Simulation summary

Compound & Space group & Case & Functional & Result \\
\hline
Ti₆Co₇ & R3̄m & - & MEAM (force field) & lowest optical phonon at the zone centre (negative if imaginary) 102.4 cm⁻¹ \\
Sc₆Al₂CO & Fm3̄m & V_Sc⁰, 30-atom cell & r2SCAN & mean outward shift of the defect site's first shell of neighbours 0.102 Å; largest shift of a host atom 0.112 Å \\